Simulation summary

Compound  System  Functional  Remark  Result
TaN(100) (cubic, clean, distorted)  surface N atom (bonded to 3 Ta, and to Hf of the adsorbate; 0.7 Å above the adsorbate-free surface's top heavy atom) beside intact adsorbed HfCp(NMe2)3, adsorption density 0.65 nm⁻²  r²SCAN ΔSCF on r²SCAN+rVV10 geometries  its lab check passed, but had no case like this; the thin slab distorts; the surface is metastable, as it has a lower form; the slab is probably too thin, so it may be 0.4 eV off; a bond of the surface opens  binding energy of the N 1s photoemission line (zero at the Fermi level, calibrated using one measured line) 396.59 eV; nitrogen 1s core-electron binding energy shift (ΔCEBE) from the same level in the substrate -1.83 eV; N 1s XPS shift due to initial-state effects, measured from the substrate's own peak -1.89 eV; N 1s core-level shift from the substrate line (final-state part only) 0.06 eV
amorphous In-Zn-O with In:Zn = 1:1  O atom (neighbours Zn at 1.98 Å (which has 5 O), Zn at 2.02 Å (4 O), Zn at 2.02 Å (4 O), In at 2.16 Å (5 O); 2.42 Å from the defect) at interstitial H (charge 0; as H on metal; nearest metals Zn at 1.7 Å, In at 2.1 Å, In at 2.4 Å, In at 3.0 Å and In at 3.3 Å)  LAK on r²SCAN geometries  a learned potential made the glass; the structure isn't a minimum in HSE06; this form is never the stable one in HSE06  isotropic component of the ¹⁷O hyperfine tensor -34.6 MHz; principal value of A(¹⁷O) with the smallest magnitude -9.1 MHz; oxygen-17 principal hyperfine parameter A of intermediate magnitude -9.5 MHz; ¹⁷O hyperfine coupling A$_{zz}$ (largest-magnitude principal value) -85.1 MHz